First-principles data

MgSc2RuC (P4/mmm) by GAM → density of states within about 0.4 eV of the Fermi level 0.430 states/eV per atom
CsCl-type LiPb, neutral antisite lithium on the lead sublattice (Li_Pb), 32-atom host supercell by vdW-DF → density of states within about 0.4 eV of the Fermi level 0.394 states/eV per atom
Ca6LaTe8 (I4/mmm), neutral native lanthanum interstitial (La_i), 30-atom host supercell by PBEsol → density of states within about 0.4 eV of the Fermi level 0.164 states/eV per atom
Sn3Si2 (Imma), neutral Si vacancy (site 1 of 2), 30-atom cell by HSE06 (remark: doubtful: a label or description may not fit the structure that was computed) → density of states within about 0.4 eV of the Fermi level 0.167 states/eV per atom